RPBE on rescaled PBEsol geometries gives the solute Co on the (111) surface of Rh (space group Fm-3m) (unreconstructed, with the B step (close-packed, with a triangular microfacet), on the vicinal (332) surface with terraces 12.3 Å wide, one Co per 8.0 Å of step, with Co in place of a top-layer Rh atom at the step's foot) a magnetic moment on the Co atom of 1.9 μ_B.